r2SCAN gives ZrTi$_4$Ir$_5$ (P4/mmm) a DOS at E$_F$ with SOC of 0.72 per eV per atom and an atomisation energy per atom including spin-orbit effects of 6.54 eV atom⁻¹.

r2SCAN predicts that VCrIrAl (F$\bar{4}$3m) has a DOS at E$_F$ with SOC of 0.51 per eV per atom and an atomisation energy per atom including spin-orbit effects of 5.07 eV atom⁻¹.

r2SCAN gives Y$_6$SbP$_4$ (Cmcm) a DOS at E$_F$ with SOC of 0.36 per eV per atom.

r2SCAN gives Ag2In2Bi (P4/mbm) a DOS at E$_F$ with SOC of 0.36 per eV per atom.

r2SCAN gives YbZr4S8 (R-3m) a DOS at E$_F$ with SOC of 0.44 per eV per atom.

r2SCAN predicts that Pt$_2$Zn (P2/m) has a DOS at E$_F$ with SOC of 0.47 per eV per atom and an atomisation energy per atom including spin-orbit effects of 4.35 eV atom⁻¹.

r2SCAN+rVV10 predicts that CsRb$_2$Te$_2$ (Cmcm) has a DOS at E$_F$ with SOC of 0.07 per eV per atom.

r2SCAN gives NiPt$_2$Al$_4$ (R$\bar{3}$m) a DOS at E$_F$ with SOC of 0.38 per eV per atom and an atomisation energy per atom including spin-orbit effects of 5.11 eV atom⁻¹.

r2SCAN predicts that orthorhombic NaPtUSe3 (Cmcm) has a DOS at E$_F$ with SOC of 0.50 per eV per atom.

r2SCAN predicts that Hf$_3$FeIr$_2$ (Cmmm) has a DOS at E$_F$ with SOC of 0.57 per eV per atom and an atomisation energy per atom including spin-orbit effects of 6.66 eV atom⁻¹.

r2SCAN gives La$_3$Pt$_2$Zn$_9$ (Immm) a DOS at E$_F$ with SOC of 0.42 per eV per atom and an atomisation energy per atom including spin-orbit effects of 3.05 eV atom⁻¹.

r2SCAN predicts that VPd$_4$Au (Pmmm) has a DOS at E$_F$ with SOC of 0.60 per eV per atom.

r2SCAN gives MgHf$_2$Rh$_2$ (P4/mbm) a DOS at E$_F$ with SOC of 0.59 per eV per atom and an atomisation energy per atom including spin-orbit effects of 5.55 eV atom⁻¹.

r2SCAN gives Ba2Rh4BiSb3 (P-4m2) a DOS at E$_F$ with SOC of 0.68 per eV per atom.

r2SCAN predicts that Hf$_5$Rh$_4$Zn (P4/mmm) has a DOS at E$_F$ with SOC of 0.68 per eV per atom and an atomisation energy per atom including spin-orbit effects of 6.02 eV atom⁻¹.

r2SCAN predicts that Sc$_2$IrZn (Fm$\bar{3}$m) has a DOS at E$_F$ with SOC of 0.52 per eV per atom and an atomisation energy per atom including spin-orbit effects of 4.75 eV atom⁻¹.

r2SCAN gives U$_6$Co$_{12}$Ge$_4$C (Im$\bar{3}$m) a DOS at E$_F$ with SOC of 1.11 per eV per atom.

r2SCAN predicts that NiRh$_3$Ir$_3$ (P6$_3$/m) has a DOS at E$_F$ with SOC of 1.36 per eV per atom and an atomisation energy per atom including spin-orbit effects of 5.60 eV atom⁻¹.

r2SCAN predicts that Ca$_2$Au$_3$Zn (Pmm2) has a DOS at E$_F$ with SOC of 0.49 per eV per atom.

r2SCAN predicts that Hf2Cu4ZnAl (P-3m1) has a DOS at E$_F$ with SOC of 0.35 per eV per atom and an atomisation energy per atom including spin-orbit effects of 4.37 eV atom⁻¹.

r2SCAN gives Ta$_7$Nb$_9$ (Pm$\bar{3}$m) a DOS at E$_F$ with SOC of 1.34 per eV per atom and an atomisation energy per atom including spin-orbit effects of 6.86 eV atom⁻¹.

r2SCAN gives Ca8Ga2Sn (C2/m) a DOS at E$_F$ with SOC of 0.40 per eV per atom.

r2SCAN predicts that Ta$_4$NbIn (C2/m) has a DOS at E$_F$ with SOC of 0.72 per eV per atom.

r2SCAN gives MoMn2Ir (Imm2) a DOS at E$_F$ with SOC of 0.43 per eV per atom.

r2SCAN gives Zr$_2$Pd$_9$Au (P4/mmm) a DOS at E$_F$ with SOC of 0.30 per eV per atom.

r2SCAN predicts that AuCrSnSe$_3$ (Cmcm) has a DOS at E$_F$ with SOC of 0.24 per eV per atom.

r2SCAN gives Co2Ir (Cm) a DOS at E$_F$ with SOC of 0.80 per eV per atom and an atomisation energy per atom including spin-orbit effects of 5.20 eV atom⁻¹.

r2SCAN predicts that LaIrPt (Imma) has a DOS at E$_F$ with SOC of 0.18 per eV per atom and an atomisation energy per atom including spin-orbit effects of 6.05 eV atom⁻¹.

r2SCAN gives NbNi$_{15}$Sb$_4$ (P4/mmm) a DOS at E$_F$ with SOC of 0.72 per eV per atom.

r2SCAN+rVV10 gives Fr4PtO4 (I4/m) a DOS at E$_F$ with SOC of 0.44 per eV per atom.

r2SCAN+rVV10 predicts that RuIrBi$_6$ (C2/m) has a DOS at E$_F$ with SOC of 0.58 per eV per atom.

r2SCAN predicts that HfCuIn$_2$ (P4/mmm) has a DOS at E$_F$ with SOC of 0.32 per eV per atom.